Calculated properties

Crystal, System, Functional, Remark, Result
HCN on the (101) face of Al/Cu-terminated θ-CuAl₂, -, optB88-vdW//rev-vdW-DF2, the same calculation in rev-vdW-DF2 missed its lab check, "adsorption energy E_ads (negative = bound) -1.51 eV; formation energy E_f with respect to gaseous CH₄, NH₃ and H₂ 1.59 eV"
near-interface V_Si at SiO₂/relaxed Si₀.₂₅Ge₀.₇₅(001), "0.2 Å into the amorphous SiO2 from interface 1, at a site bonded to 2 O + 2 Si, Fermi level at the VBM of Si0.25Ge0.75, against Si", HISS, one site in one model; not checked against measurements, defect formation energy in charge state 0 2.21 eV